* Ba3Cr2S6 [R-3c]: vdW-DF2 (remark: not the ground state) largest on-site spin moment 2.837 μ_B
* Cr2Al [P-3m1], (10-10) surface, 14.1 Å film: HSE06 electronic density of states near the Fermi level (within about 0.2 eV) 0.509 states/eV per atom
* KPrS2 [R-3m], (11-20) facet, slab thickness = 4.1 Å: HSE06 magnetic moment per atom 0.5 Bohr magnetons per atom
* IrRh2Al8 [P1], neutral Rh antisite on the Al site (RhAl) (site 8 of 8), supercell size: 33 atoms: PBEsol electronic density of states near the Fermi level (within about 0.4 eV) 0.377 states/eV per atom
* LiCa2ReO6 [C2/m], neutral Li vacancy (VLi), supercell size: 40 atoms: PBE0-1/3 total magnetic moment per cell 1 μ_B, largest on-site spin moment 0.134 μ_B
* Sr2La4Sn3O2 [I4/mmm], (101) facet, slab thickness = 14.5 Å: MACE-MPA-0 (machine-learned potential) E_surf 0.7 J/m^2
* Ti2CrRh2CoAl2 [P-4m2], Pt dopant on a Rh site (PtRh) (site 1 of 2), 1 out of 8: r2SCAN cell length a 4.254 angstrom, c-axis length 6.092 angstrom, mean dopant–neighbour distance over the 8 closest atoms 2.671 angstrom, ΔV/V (per-atom volumes) 0.172 %
* NiAs-type magnesium telluride [P63/mmc], Bi dopant on a Mg site (BiMg), 1 out of 24: HSE06 computed largest spacing between adjacent energy levels near the Fermi level 1.690 eV, computed E_LUMO − E_HOMO 0.000 eV; vs experiment: undoped MgTe (phase not stated): band gap = 3.5 eV (approximate)
* MgCoCrS4 [Imma], vanadium dopant on a Cr site, 1 out of 4: r2SCAN ΔE_sub -0.1 eV
* YAu6Al [C2/m]: PET-OMAD-S (machine-learned potential) cell volume per atom 18 Å3/atom
* ordered HgSe0.75S0.25 [Cm]: PBEsol incompressibility 53 GPa
* MgBiO3 [R3], Pb substituting for Bi (site 1 of 2), 7.14% Pb: HSE06 computed largest spacing between adjacent energy levels near the Fermi level 1.149 eV, computed E_LUMO − E_HOMO 0.000 eV